Crystal  Symmetry  Case  Theory  Remark  Result
In4NiPa2Te2  I4/mmm  -  DFT-r2SCAN  -  largest local moment 1.00 μ_B; μ_0M_s 0.00 T; absolute DOS spin polarization at EF 0.0 %; energy advantage of parallel spin alignment over the best alternative arrangement -29 meV per magnetic atom
Ti/MgS(2 ML)/GaAs(110)  -  -  DFT-PBEsol  -  ideal work of adhesion 1.29 J m⁻²
ZrO2: monoclinic ZrO2 with 3 O removed, in charge state +1, structure 3e0a90  -  -  Ours   (PBEsol)  -  relative energy (starting structure = 0) 0.26 eV
CuAlO2 (dopant: Mg, doping density: 10^16.6/cm³, growth: 880 °C at anion share 1 and Cu share 1)  -  -  HSE06 defect energies with PBEsol corrections  in holes, at the solubility limit  log10 doping limit (cm⁻³) 16.79
Ga4AuPd3  R3  -  DFT-PBE  -  E_form -0.53 eV/atom
Ni4MgDy  F-43m  (111) facet  PET-MAD, on a structure that it relaxed and DFT didn't  -  nitrogen adatom adsorption energy Ead predicted by an ML potential on its own relaxed structure -0.92 eV
Ag2ZnI4  I-4  -  DFT-r2SCAN  -  density 5.21 g/cm3; energy relative to competing phases -1 meV atom⁻¹; cohesive energy of the solid 2.23 eV/atom
NiUC2  P4/nmm  -  DFT-r2SCAN  -  E_form -0.20 eV/atom
Al3Pt2Ir4Zr  P4/mmm  -  DFT-r2SCAN  -  volume per atom 14.5 Å^3/atom
ZnCdHg2S4  I-4  In_Cd  the study of a defect (r2SCAN+rVV10, against HSE06's band edges)  -  defect formation energy at mid-gap under the most favorable growth conditions -0.34 eV
CuGd  Cmcm  (010) facet  RPBE  -  ΔE_N (RPBE) -1.28 eV
SrCsF3  R-3c  -  DFT-r2SCAN  -  density 4.30 g/cm3; energy relative to competing phases 15 meV atom⁻¹; cohesive energy of the solid 4.69 eV/atom
0.8-µm-thick AlAs layer doped at 5 × 10¹⁵ cm⁻³  -  -  DFT-PBEsol  -  excess energy over the binary phases 0.0 meV atom⁻¹
AlGaO3  R-3  -  DFT-r2SCAN  -  density 5.30 g/cm3; energy relative to competing phases 13 meV atom⁻¹; cohesive energy of the solid 5.68 eV/atom
BaCu5S4  I-4m2  -  DFT-r2SCAN  -  volume per atom 17.3 Å^3/atom
NiMo6S8  P1  -  a learned potential, on a structure that the potential relaxed and DFT didn't  -  equilibrium volume V0 from ML force field relaxation only (no DFT relaxation) 17.51 Å^3/atom; ΔEf with both energy and relaxation from an ML potential instead of DFT -0.689 eV/atom; MLP-predicted formation energy with respect to competing phases for a structure relaxed by the MLP only, without DFT 72 meV atom⁻¹